Simulation summary

orthorhombic lanthanum nickel germanide LaNi₃Ge₂ in Imma, (121)-oriented surface, NM calculation by r2SCAN → surface formation energy 1.07 J/m2
C15 CaPt₂ in Fd3̄m by RPBE (remark: +0.75 eV on another face) → CH₃ adsorption energy (RPBE) -0.07 eV
CaAl2Si2-type BaMg₂As₂ by HSE06 → theoretical minimum vertical gap between the valence and conduction bands 2.22 eV, theoretical energy gap including spin-orbit interaction 1.56 eV
monoclinic copper scandium oxide Cu₂ScO₄ in C2/c, neutral oxygen vacancy by r2SCAN → change in net spin moment caused by a single vacancy 0.00 μB
orthorhombic intermetallic SrPtSn in Pnma, (201)-oriented surface by r2SCAN → electron work function 3.23 eV
Tl3DySe3 in P21/m by HSE06 (remark: 4f levels left out) → theoretical minimum vertical gap between the valence and conduction bands 2.00 eV, theoretical energy gap including spin-orbit interaction 1.31 eV
cubic intermetallic CrIr₇ in Fm3̄m by r2SCAN → net magnetization 0.24 Bohr magnetons per atom
orthorhombic Ca₃C₃Cl₂ in Cmcm by r2SCAN → mean atomic volume 18.5 A^3/atom
orthorhombic barium strontium calcium oxide Ba₂₄Sr₁₁CaO₃₆ in Pmm2, (110)-oriented surface by r2SCAN → ionisation energy 3.19 eV
cubic Hf₃CS₃ in I4₁32, (110)-oriented surface by r2SCAN → surface formation energy 0.87 J/m2
tetragonal mercury molybdenum oxide HgMoO₄ in I4₁/a, (001)-oriented surface by r2SCAN → surface formation energy 0.44 J/m2
layered perovskite La₂Ti₂O₇ in P2₁, bromine interstitial defect by r2SCAN, against HSE06's band edges → donor ionisation energy (EC − ED) 2.16 eV, acceptor charge transition level referenced to the VBM 2.32 eV, distance of the deepest charge transition level from the closer band edge 2.16 eV
orthorhombic hafnium manganese arsenide HfMnAs in Pnma, (210)-oriented surface by r2SCAN → ΔE_CO* (r2SCAN) -1.96 eV, energy of carbon adsorption with the regularized-restored SCAN (r²SCAN) functional 2.11 eV, E_ads(C) − E_ads(CO) (r²SCAN) 4.07 eV
orthorhombic lithium manganese vanadium oxide LiMnVO₄ in Cmcm, (100)-oriented surface by r2SCAN+U → surface formation energy 0.71 J/m2
tetragonal barium lanthanum zinc oxide BaLa₂ZnO₅ in I4/mcm, (101)-oriented surface by r2SCAN+rVV10 → surface formation energy 1.27 J/m2
Rh in Fm-3m, (110) surface by r2SCAN → surface formation energy 2.66 J/m2
orthorhombic thorium nickel silicide ThNi₃Si₂ in Imma by r2SCAN → net magnetization 0.00 Bohr magnetons per atom
tetragonal calcium copper aluminum germanide Ca₂Cu₃AlGe₄ in P4̄m2 by r2SCAN → heat of formation -0.42 eV per atom
cubic intermetallic Ta₂CrRu in Fm3̄m by r2SCAN → D_calc 14.12 g/cc, energy relative to competing phases 20 meV/atom, cohesive energy Ec 6.66 eV per atom, density of states at the Fermi energy 0.28 per eV per atom
orthorhombic intermetallic HfPdGa₂ in Pnma, (211)-oriented surface by r2SCAN → surface formation energy 1.49 J/m2
MS2-LiB by r2SCAN → heat of formation -0.20 eV per atom
cubic strontium tantalum oxide Sr₃Ta₄O₁₂ in Im3̄ by r2SCAN → shear modulus 111 GPa, E-modulus 280 GPa
CsHgScTe3 in Cmcm by HSE06 → theoretical minimum vertical gap between the valence and conduction bands 1.50 eV, theoretical energy gap including spin-orbit interaction 1.24 eV
cubic intermetallic Ta₆ReAu in Pm3̄, (111)-oriented surface by r2SCAN+rVV10 → surface formation energy 3.15 J/m2